Calculations on SrCaSn (space group Pnma) with DD-RSH-CAM with spin-orbit coupling yield an offset of the lowest direct gap above the band gap calculated with DD-RSH-CAM of 0.00 eV.
With DD-RSH-CAM with spin-orbit coupling, we obtain for CaGa2P2 (space group P63/mmc) an offset of the lowest direct gap above the band gap calculated with DD-RSH-CAM of 0.77 eV.
Calculations on N₃S₃F₃ (space group R3̄) with DD-RSH-CAM yield an offset of the lowest direct gap above the band gap calculated with DD-RSH-CAM of 0.04 eV.
With DD-RSH-CAM with spin-orbit coupling, we obtain for AgGaTeSe (space group I2₁2₁2₁) an offset of the lowest direct gap above the band gap calculated with DD-RSH-CAM of 0.00 eV.